Simulation summary

According to r2SCAN, VReSe₄ in P6̄m2 (fixed MoReSe₄ cell) has a magnetization M of 0.27 Bohr magnetons per atom.
At the PBEsol level, YBaCuRuO₅ in P4mm ((001) in-plane biaxial strain of -0.8%) shows a lattice parameter a of 3.870 Å, a unit cell dimension c of 7.514 Å, a theoretical density of 6.949 g/cm^3, an average nearest-neighbor distance of 2.079 Å, a minimum first-shell distance around Y of 2.332 Å and a maximum first-shell bond length around yttrium of 2.464 Å.
At the LDA (VWN) level, Mo₂Co in Fm3̄m (P = 6 GPa) shows a density of states N(E) averaged over approximately E_F ± 0.2 eV of 1.201 states/eV per atom and a mean Fermi speed of 3.549 10⁵ m/s.
At the PBE+D3(BJ) level, CaZrO2I2 in P4mm (at 2 GPa) shows a calculated band gap of 1.08 eV.